DFT results

W_Hf near the amorphous HfO₂/WS₂ monolayer heterointerface, a-HfO₂ side, 2.3 Å from interface 1, site with 6 O nearest neighbors by r²SCAN+rVV10 (remark: one site in one model; shallow levels aren't counted) -> thermodynamically stable charge state over the entire 1L-WS₂ band gap 2 e